First-principles data

glassy La<sub>2</sub>Si<sub>2</sub>O<sub>7</sub>, reaction La-O + H2S → La-SH + H-O of one molecule with one La-O bond, at one 2.43 Å bond picked as typical, with the attacked La bonded to 6 O, and the leaving O to 1 Si and 2 La at angles of 116° and 136° to the bond, before the molecule comes | r2SCAN+rVV10 (remark: a learned potential made the glass) | attacked-La Bader charge: 2.23 e | Bader charge of the leaving oxygen: -1.54 e